Simulation summary

We ran HSE06-D3(BJ)//r²SCAN+rVV10 on the etch step (*O)Si(OH)3 + H2O(g) → *OH + Si(OH)4(g) (H2O breaking the last Si-O back bond; once the site has reacted with 2 H2O) on (101) surface of α-cristobalite SiO₂ with a single-silanol density of 4.9 nm⁻² (1.63 nm² surface cell) and found that its theoretical electronic band gap of the thin slab prior to the step, with surface states included is 7.71 eV, its slab HOMO energy vs. vacuum before the reaction step is -9.18 eV, its LUMO level of the slab before the etch step (E_vac = 0) is -1.47 eV, its theoretical Eg of the thin slab at the TS, surface states included is 7.10 eV, its theoretical band gap Eg of the thin slab after reaction (surface states included, any gas-phase product removed) is 7.46 eV and its top of the slab's occupied states relative to vacuum at the end of the step, with any evolved gas removed is -8.79 eV.
We ran HSE06-D3(BJ)//r²SCAN+rVV10 on the etch step (*Si)2(*SiCl)SiCl → the surface without it + SiCl2(g) (SiCl2 leaving, with its neighbour's Cl; biaxially strained by -2%) on Cl-terminated Si(100)-(2×1) (one Cl per dimer atom) (1.14 nm² surface cell) (remark: its k-points omit Γ, so the gap may be too wide) and found that its theoretical electronic band gap of the thin slab prior to the step, with surface states included is 1.89 eV, its slab HOMO energy vs. vacuum before the reaction step is -6.31 eV and its LUMO level of the slab before the etch step (E_vac = 0) is -4.42 eV.